## RhAl (Pm-3m), Re migration by the vacancy mechanism, on Al's site, paired with a vacancy of Al
r²SCAN results
QB(Re, TS) from Bader charge analysis: 0.46 e
transition-state rhenium magnetic moment: 1.89 μ_B
saddle-point relaxation volume: 7.0 Å³
d_min(Re-Rh) at the TS: 2.30 angstrom

## TiSi2 (titanium disilicide) (Fddd), interstitial rhenium diffusion, a is the shortest and c the longest lattice vector
r²SCAN results
Bader charge on Re in the most stable configuration: -0.76 e
local magnetic moment on Re in the most stable configuration: 0 μ_B
relaxation volume in the lowest-energy state: 19.5 Å³
nearest rhenium-silicon separation in the lowest-energy state: 2.45 angstrom
nearest rhenium-titanium separation in the lowest-energy state: 2.53 angstrom